Task: estimate the ωB97X-D3(BJ) result for gaseous GaFI2⁻ (doublet, anion of: fluorodiiodogallium).
Answer: Ga-F distance 1.813 Å, Ga-I distance (center to ligand) 2.611 Å, F-Ga-I angle 106 degrees and I-Ga-I angle 110 degrees

Q: What does ωB97X-D3(BJ) give for GaF3 + Al(CH3)2Cl → GaClF2 + Al(CH3)2F (gas-phase ligand exchange)?
A: The Ga-F distance (reacting bond in the first reactant) is 1.73 Å, the Ga-F Mayer bond order (reacting bond in the first reactant) is 1.06, the Hirshfeld charge on the Ga in the first reactant is 0.83 e, the Al-Cl distance (reacting bond in the second reactant) is 2.11 Å, the Al-Cl Mayer bond order (reacting bond in the second reactant) is 1.14 and the Hirshfeld charge on the Al in the second reactant is 0.58 e.

Q: What does ωB97X-D3(BJ) give for the insertion reaction GaF3 + SiH2 → Ga(SiH2F)F2 in the gas phase?
A: The Ga-F distance (broken bond, in the product) is 3.27 Å, the Ga-F Mayer bond order (broken bond, in the product) is 0.00, the Ga-Si distance (new bond in the product) is 2.39 Å, the Ga-Si Mayer bond order (new bond in the product) is 0.94, the Si-F distance (new bond in the product) is 1.60 Å and the Si-F Mayer bond order (new bond in the product) is 1.09.

Task: estimate the ωB97X-D3(BJ) result for gaseous GaF3(NCMe)⁻ (doublet, anion of: (acetonitrile)trifluorogallium).
Answer: Ga-F distance (center to ligand) 1.797 Å, Ga-N distance 1.909 Å, smallest F-Ga-F angle 108 degrees, largest F-Ga-F angle 109 degrees, smallest F-Ga-N angle 108 degrees and largest F-Ga-N angle 114 degrees